With r²SCAN, we obtain for the 15 O atoms (those within 4 Å of the defect) at an O vacancy holding one H (charge -1; as H on metal; the missing O was bonded to 3 Ga; nearest metals Ga at 1.8 Å, Ga at 1.8 Å, Ga at 2.0 Å, Ga at 3.3 Å and Ga at 3.6 Å) in non-crystalline In-Ga oxide of metal composition In:Ga = 1:5 (remark: not checked against measurements; a learned potential made the glass; metals trap two of the electrons, and in HSE06 such forms are almost never as stable as charge +1; without the cell's charged background, about 0.2 eV higher per unit of positive charge) a mean O 1s ΔBE (initial state, same atoms, defective minus defect-free) of -0.15 eV.
Calculations on the 10 non-hydroxyl O atoms (those within 4 Å of the defect) at interstitial H (charge +1; as a hydroxyl; nearest metals Zn at 2.4 Å, Zn at 2.5 Å, Ga at 2.6 Å, Zn at 2.7 Å and Ga at 3.4 Å) in amorphous Ga-Zn oxide (Ga:Zn = 1:2) with r²SCAN (remark: not checked against measurements; a learned potential made the glass; includes a lasting rearrangement of the glass; without the cell's charged background, about 0.2 eV higher per unit of positive charge) yield a mean O 1s ΔBE (initial state, same atoms, defective minus defect-free) of -0.03 eV.
Calculations on the 15 O atoms (those within 4 Å of the defect) at an O vacancy holding one H (charge -1; as H on metal; the missing O was bonded to 1 In and 2 Ga; nearest metals Ga at 1.6 Å, In at 1.7 Å, Ga at 2.1 Å, In at 3.5 Å and In at 3.6 Å) in In-Ga-Zn oxide (amorphous, 4:1:1 metal atomic ratio) with r²SCAN (remark: not checked against measurements; a learned potential made the glass; it may ionize in a larger cell; metals trap two of the electrons, and in HSE06 such forms are almost never as stable as charge +1; without the cell's charged background, about 0.2 eV higher per unit of positive charge) yield a mean O 1s ΔBE (initial state, same atoms, defective minus defect-free) of -0.09 eV.
With r²SCAN, we obtain for the 10 O atoms (those within 4 Å of the defect) at interstitial H (charge -1; as H on metal; nearest metals Ga at 1.6 Å, Ga at 2.1 Å, Ga at 2.5 Å, Ga at 3.0 Å and Ga at 3.7 Å) in non-crystalline Ga-Zn oxide of metal composition Ga:Zn = 5:1 (remark: not checked against measurements; a learned potential made the glass; usually not the lowest form at this charge; includes a lasting rearrangement of the glass; without the cell's charged background, about 0.2 eV higher per unit of positive charge) a mean O 1s ΔBE (initial state, same atoms, defective minus defect-free) of -0.15 eV.
Calculations on the 13 non-hydroxyl O atoms (those within 4 Å of the defect) at interstitial H (charge -1; as a hydroxyl; nearest metals In at 2.6 Å, In at 2.6 Å, Ga at 2.7 Å, Ga at 2.8 Å and Ga at 3.0 Å) in In-Ga-Zn oxide (amorphous, 1:2:1 metal atomic ratio) with r²SCAN (remark: not checked against measurements; a learned potential made the glass; metals trap two of the electrons, and in HSE06 such forms are almost never as stable as charge +1; includes a lasting rearrangement of the glass; without the cell's charged background, about 0.2 eV higher per unit of positive charge) yield a mean O 1s ΔBE (initial state, same atoms, defective minus defect-free) of 0.24 eV.
With r²SCAN, we obtain for the 12 O atoms (those within 4 Å of the defect) at interstitial H (charge -1; as H on metal; nearest metals Zn at 1.6 Å, Zn at 1.9 Å, Ga at 2.5 Å, Zn at 2.6 Å and Ga at 3.0 Å) in amorphous In-Ga-Zn oxide (In:Ga:Zn = 1:1:2) (remark: not checked against measurements; a learned potential made the glass; usually not the lowest form at this charge; without the cell's charged background, about 0.2 eV higher per unit of positive charge) a mean O 1s ΔBE (initial state, same atoms, defective minus defect-free) of -0.09 eV.
With r²SCAN, we obtain for the 13 O atoms (those within 4 Å of the defect) at interstitial H (charge -1; as H on metal; nearest metals In at 1.8 Å, In at 2.0 Å, Ga at 3.2 Å, Zn at 3.3 Å and Ga at 3.5 Å) in In-Ga-Zn oxide (amorphous, 3:1:1 metal atomic ratio) (remark: not checked against measurements; a learned potential made the glass; usually not the lowest form at this charge; without the cell's charged background, about 0.2 eV higher per unit of positive charge) a mean O 1s ΔBE (initial state, same atoms, defective minus defect-free) of -0.12 eV.
Calculations on the 10 O atoms (those within 4 Å of the defect) at an O vacancy (charge +2; the missing O was bonded to 4 Zn; nearest metals Zn at 1.9 Å, Zn at 2.2 Å, Zn at 2.5 Å, Zn at 2.5 Å and Zn at 3.3 Å) in amorphous In-Zn oxide (In:Zn = 1:5) with r²SCAN (remark: not checked against measurements; a learned potential made the glass; without the cell's charged background, about 0.2 eV higher per unit of positive charge) yield a mean O 1s ΔBE (initial state, same atoms, defective minus defect-free) of 0.37 eV.
Calculations on the 11 O atoms (those within 4 Å of the defect) at an O vacancy holding one H (charge +1; as H on metal; the missing O was bonded to 3 Ga and 1 Zn; nearest metals Ga at 1.8 Å, Ga at 2.0 Å, Ga at 2.4 Å, Zn at 2.6 Å and Ga at 3.6 Å) in amorphous In-Ga-Zn oxide (In:Ga:Zn = 1:4:1) with r²SCAN (remark: not checked against measurements; a learned potential made the glass; without the cell's charged background, about 0.2 eV higher per unit of positive charge) yield a mean O 1s ΔBE (initial state, same atoms, defective minus defect-free) of 0.19 eV.
With r²SCAN, we obtain for the 13 non-hydroxyl O atoms (those within 4 Å of the defect) at interstitial H (charge +1; as a hydroxyl; nearest metals Ga at 2.3 Å, In at 2.5 Å, Ga at 2.8 Å, In at 2.9 Å and Zn at 3.0 Å) in In-Ga-Zn oxide (amorphous, 5:1:3 metal atomic ratio) (remark: not checked against measurements; a learned potential made the glass; includes a lasting rearrangement of the glass; without the cell's charged background, about 0.2 eV higher per unit of positive charge) a mean O 1s ΔBE (initial state, same atoms, defective minus defect-free) of 0.03 eV.
Calculations on the 11 O atoms (those within 4 Å of the defect) at interstitial H (charge -1; as H on metal; nearest metals Zn at 1.7 Å, Zn at 1.7 Å, Zn at 3.1 Å, Zn at 3.1 Å and Zn at 3.3 Å) in In-Ga-Zn oxide (amorphous, 1:3:6 metal atomic ratio) with r²SCAN (remark: not checked against measurements; a learned potential made the glass; usually not the lowest form at this charge; without the cell's charged background, about 0.2 eV higher per unit of positive charge) yield a mean O 1s ΔBE (initial state, same atoms, defective minus defect-free) of -0.09 eV.
With r²SCAN, we obtain for the 10 non-hydroxyl O atoms (those within 4 Å of the defect) at interstitial H (charge -1; as a hydroxyl; nearest metals Ga at 2.4 Å, Ga at 2.4 Å, Zn at 2.6 Å, Ga at 3.2 Å and Ga at 3.3 Å) in a-InGaZnO4 (cooling rate 3 K/ps) (remark: not checked against measurements; a learned potential made the glass; it may ionize in a larger cell; metals trap two of the electrons, and in HSE06 such forms are almost never as stable as charge +1; without the cell's charged background, about 0.2 eV higher per unit of positive charge) a mean O 1s ΔBE (initial state, same atoms, defective minus defect-free) of 0.07 eV.